crystal; case; method; remark; stable charge state at the a-HfO2 VBM [e]; equilibrium defect charge in the n-type limit, EF = EC of amorphous HfO2 [e]
an O vacancy with added N near the interface of amorphous HfO2 on amorphous Al2O3; 0.1 Å into the amorphous Al2O3 from interface 1; TASK; "one site in one model; shallow levels aren't counted; the defect moves or rebonds away from this site; includes a wider rearrangement of the stack; a more oxidized form may be more stable"; 5; -1